Simulation summary

cubic InPtNiMg (F-43m, no. 216) by r2SCAN meta-GGA → ε_2 at 3 eV excluding the intraband (Drude) term 10, ε_2 at 5 eV excluding the intraband (Drude) term 6.8
rhombohedral In2Mg15Ba2 (R-3m, no. 166) by r2SCAN meta-GGA → ε_2 at 3 eV excluding the intraband (Drude) term 6.3, ε_2 at 5 eV excluding the intraband (Drude) term 1.4
Pd8Sb (I4/mmm) by r2SCAN meta-GGA → ε_2 at 0.5 eV excluding the intraband (Drude) term 124, ε_2 at 0.75 eV excluding the intraband (Drude) term 69, ε_2 at 1 eV excluding the intraband (Drude) term 44, ε_2 at 1.25 eV excluding the intraband (Drude) term 32, ε_2 at 1.5 eV excluding the intraband (Drude) term 26, ε_2 at 2 eV excluding the intraband (Drude) term 19
tetragonal ordered TiNi2Ga0.5Al0.5 (P4/mmm, no. 123) by r2SCAN meta-GGA → ε_2 at 0.5 eV excluding the intraband (Drude) term 35, ε_2 at 0.75 eV excluding the intraband (Drude) term 43, ε_2 at 1 eV excluding the intraband (Drude) term 26, ε_2 at 1.25 eV excluding the intraband (Drude) term 13, ε_2 at 1.5 eV excluding the intraband (Drude) term 10, ε_2 at 2 eV excluding the intraband (Drude) term 17
tetragonal SnYCa2O (P4/mmm, no. 123) by r2SCAN meta-GGA → ε_2 at 0.5 eV excluding the intraband (Drude) term 17, ε_2 at 0.75 eV excluding the intraband (Drude) term 17, ε_2 at 1 eV excluding the intraband (Drude) term 13, ε_2 at 1.25 eV excluding the intraband (Drude) term 7.3, ε_2 at 1.5 eV excluding the intraband (Drude) term 5.9, ε_2 at 2 eV excluding the intraband (Drude) term 5.3
monoclinic Sn2GaMg3 (C2/c, no. 15) by r2SCAN meta-GGA → ε_2 at 3 eV excluding the intraband (Drude) term 11, ε_2 at 5 eV excluding the intraband (Drude) term 2.2
orthorhombic Zn6Ca5 (Cmmm, no. 65) by r2SCAN meta-GGA → ε_2 at 3 eV excluding the intraband (Drude) term 3.2, ε_2 at 5 eV excluding the intraband (Drude) term 3.9
MgTaRuRh (F-43m) by r2SCAN meta-GGA → ε_2 at 3 eV excluding the intraband (Drude) term 23, ε_2 at 5 eV excluding the intraband (Drude) term 12
cubic Ni4YLa (F-43m, no. 216) by r2SCAN meta-GGA → ε_2 at 3 eV excluding the intraband (Drude) term 17, ε_2 at 5 eV excluding the intraband (Drude) term 7.3
C15 Rh2Y by r2SCAN meta-GGA → ε_2 at 3 eV excluding the intraband (Drude) term 15, ε_2 at 5 eV excluding the intraband (Drude) term 8.2
hexagonal AlSrSi (P-6m2, no. 187) by r2SCAN meta-GGA → ε_2 at 0.5 eV excluding the intraband (Drude) term 0.00, ε_2 at 0.75 eV excluding the intraband (Drude) term 0.56, ε_2 at 1 eV excluding the intraband (Drude) term 19, ε_2 at 1.25 eV excluding the intraband (Drude) term 9.9, ε_2 at 1.5 eV excluding the intraband (Drude) term 5.6, ε_2 at 2 eV excluding the intraband (Drude) term 5.3
Heusler Ni2LiGe by r2SCAN meta-GGA → ε_2 at 3 eV excluding the intraband (Drude) term 8.6, ε_2 at 5 eV excluding the intraband (Drude) term 8.1
orthorhombic Cd4CuNiLa2 (Amm2, no. 38) by r2SCAN meta-GGA → ε_2 at 0.5 eV excluding the intraband (Drude) term 47, ε_2 at 0.75 eV excluding the intraband (Drude) term 36, ε_2 at 1 eV excluding the intraband (Drude) term 30, ε_2 at 1.25 eV excluding the intraband (Drude) term 25, ε_2 at 1.5 eV excluding the intraband (Drude) term 22, ε_2 at 2 eV excluding the intraband (Drude) term 30
rhombohedral AlGa2Au4La (R-3m, no. 166) by r2SCAN meta-GGA → ε_2 at 3 eV excluding the intraband (Drude) term 14, ε_2 at 5 eV excluding the intraband (Drude) term 5.0
Ca2Ag2Zn (P4/mbm) by r2SCAN meta-GGA → ε_2 at 0.5 eV excluding the intraband (Drude) term 43, ε_2 at 0.75 eV excluding the intraband (Drude) term 46, ε_2 at 1 eV excluding the intraband (Drude) term 38, ε_2 at 1.25 eV excluding the intraband (Drude) term 21, ε_2 at 1.5 eV excluding the intraband (Drude) term 14, ε_2 at 2 eV excluding the intraband (Drude) term 6.9
monoclinic BiLa4Sb2P (P2/m, no. 10) by r²SCAN+rVV10 → ε_2 at 0.5 eV excluding the intraband (Drude) term 7.6, ε_2 at 0.75 eV excluding the intraband (Drude) term 12, ε_2 at 1 eV excluding the intraband (Drude) term 11, ε_2 at 1.25 eV excluding the intraband (Drude) term 11, ε_2 at 1.5 eV excluding the intraband (Drude) term 11, ε_2 at 2 eV excluding the intraband (Drude) term 8.1
Pd5In6 (Immm) by r2SCAN meta-GGA → ε_2 at 0.5 eV excluding the intraband (Drude) term 167, ε_2 at 0.75 eV excluding the intraband (Drude) term 53, ε_2 at 1 eV excluding the intraband (Drude) term 24, ε_2 at 1.25 eV excluding the intraband (Drude) term 13, ε_2 at 1.5 eV excluding the intraband (Drude) term 8.9, ε_2 at 2 eV excluding the intraband (Drude) term 9.8
orthorhombic Sc6NiS4 (Cmcm, no. 63) by r2SCAN meta-GGA → ε_2 at 3 eV excluding the intraband (Drude) term 6.4, ε_2 at 5 eV excluding the intraband (Drude) term 5.4
HfPt2Cu (Pmmn) by r2SCAN meta-GGA → ε_2 at 3 eV excluding the intraband (Drude) term 16, ε_2 at 5 eV excluding the intraband (Drude) term 11
tetragonal Pd2ThGe2 (I4/mmm, no. 139) by r2SCAN meta-GGA → ε_2 at 0.5 eV excluding the intraband (Drude) term 22, ε_2 at 0.75 eV excluding the intraband (Drude) term 25, ε_2 at 1 eV excluding the intraband (Drude) term 22, ε_2 at 1.25 eV excluding the intraband (Drude) term 15, ε_2 at 1.5 eV excluding the intraband (Drude) term 15, ε_2 at 2 eV excluding the intraband (Drude) term 16
tetragonal Al2AuY2 (P4/mbm, no. 127) by r2SCAN meta-GGA → ε_2 at 0.5 eV excluding the intraband (Drude) term 53, ε_2 at 0.75 eV excluding the intraband (Drude) term 29, ε_2 at 1 eV excluding the intraband (Drude) term 18, ε_2 at 1.25 eV excluding the intraband (Drude) term 18, ε_2 at 1.5 eV excluding the intraband (Drude) term 22, ε_2 at 2 eV excluding the intraband (Drude) term 20
tetragonal IrRhCaSi2 (I-4m2, no. 119) by r2SCAN meta-GGA → ε_2 at 3 eV excluding the intraband (Drude) term 10, ε_2 at 5 eV excluding the intraband (Drude) term 5.9
Ba4AsOTe (Cmcm) by r²SCAN+rVV10 → ε_2 at 3 eV excluding the intraband (Drude) term 5.6, ε_2 at 5 eV excluding the intraband (Drude) term 5.4
orthorhombic CrMo3V2 (Cmmm, no. 65) by r2SCAN meta-GGA → ε_2 at 3 eV excluding the intraband (Drude) term 26, ε_2 at 5 eV excluding the intraband (Drude) term 15
cubic InPtCoZr (F-43m, no. 216) by r2SCAN meta-GGA → ε_2 at 0.5 eV excluding the intraband (Drude) term 5.1, ε_2 at 0.75 eV excluding the intraband (Drude) term 4.9, ε_2 at 1 eV excluding the intraband (Drude) term 18, ε_2 at 1.25 eV excluding the intraband (Drude) term 27, ε_2 at 1.5 eV excluding the intraband (Drude) term 20, ε_2 at 2 eV excluding the intraband (Drude) term 17
orthorhombic TiPTe (Immm, no. 71) by r2SCAN meta-GGA → ε_2 at 0.5 eV excluding the intraband (Drude) term 24, ε_2 at 0.75 eV excluding the intraband (Drude) term 17, ε_2 at 1 eV excluding the intraband (Drude) term 25, ε_2 at 1.25 eV excluding the intraband (Drude) term 24, ε_2 at 1.5 eV excluding the intraband (Drude) term 19, ε_2 at 2 eV excluding the intraband (Drude) term 16
AuCu3-type In3Sc by r2SCAN meta-GGA → ε_2 at 0.5 eV excluding the intraband (Drude) term 32, ε_2 at 0.75 eV excluding the intraband (Drude) term 18, ε_2 at 1 eV excluding the intraband (Drude) term 43, ε_2 at 1.25 eV excluding the intraband (Drude) term 43, ε_2 at 1.5 eV excluding the intraband (Drude) term 40, ε_2 at 2 eV excluding the intraband (Drude) term 27
Nb2WRh (P4/mmm) by r2SCAN meta-GGA → ε_2 at 3 eV excluding the intraband (Drude) term 18, ε_2 at 5 eV excluding the intraband (Drude) term 15
LaHfTaN3 (P21/m) by r2SCAN meta-GGA → ε_2 at 3 eV excluding the intraband (Drude) term 9.2, ε_2 at 5 eV excluding the intraband (Drude) term 5.9
monoclinic Zn3Ag2Ba2 (C2/m, no. 12) by r2SCAN meta-GGA → ε_2 at 3 eV excluding the intraband (Drude) term 6.8, ε_2 at 5 eV excluding the intraband (Drude) term 3.5
monoclinic Al2Ru3Sc2 (C2/m, no. 12) by r2SCAN meta-GGA → ε_2 at 0.5 eV excluding the intraband (Drude) term 27, ε_2 at 0.75 eV excluding the intraband (Drude) term 42, ε_2 at 1 eV excluding the intraband (Drude) term 34, ε_2 at 1.25 eV excluding the intraband (Drude) term 36, ε_2 at 1.5 eV excluding the intraband (Drude) term 34, ε_2 at 2 eV excluding the intraband (Drude) term 25
monoclinic In2Zn4Sr3 (C2/m, no. 12) by r2SCAN meta-GGA → ε_2 at 0.5 eV excluding the intraband (Drude) term 66, ε_2 at 0.75 eV excluding the intraband (Drude) term 36, ε_2 at 1 eV excluding the intraband (Drude) term 29, ε_2 at 1.25 eV excluding the intraband (Drude) term 29, ε_2 at 1.5 eV excluding the intraband (Drude) term 26, ε_2 at 2 eV excluding the intraband (Drude) term 12